Simulation summary

Within r2SCAN-D4//ωB97X-D3(BJ), gaseous RuEt (name: ethylruthenium) (remark: not checked against measurements; a species has a lower, rearranged form) is found to have an ionisation energy (vertical) of 7.26 eV, an adiabatic IP (cation undergoes rearrangement) of 6.75 eV, a vertical EA of 0.71 eV and an adiabatic electron affinity of 0.73 eV.

Within B2GP-PLYP-D3(BJ)//ωB97X-D3(BJ), gaseous GeCl4(NMe3) (name: tetrachloro(trimethylamine)germanium) (remark: not checked against measurements) is found to have an ionisation energy (vertical) of 10.40 eV, an adiabatic ionisation energy (cation relaxes to weakly associated fragments) of 7.69 eV, a vertical EA of 0.70 eV, an adiabatic electron affinity EA_ad (anion fragments into a weakly bound complex) of 1.90 eV and a vertical detachment energy of the anion (weakly bound fragments) of 3.12 eV.

gaseous GeOCl2 (name: dichlorooxogermanium) was studied in r2SCAN-D4//ωB97X-D3(BJ) (remark: this method's mean absolute error is over its lab check's limit), where its ionisation energy (vertical) equals 10.78 eV.

gaseous TaO(NH2)2 (name: diamidooxotantalum) was studied in PBE0-D3(BJ)//ωB97X-D3(BJ) (remark: not checked against measurements), where its ionisation energy (vertical) equals 7.60 eV, its adiabatic ionization energy equals 7.07 eV, its vertical EA equals 0.62 eV, its adiabatic electron affinity equals 0.66 eV and its VDE (anion) equals 0.72 eV.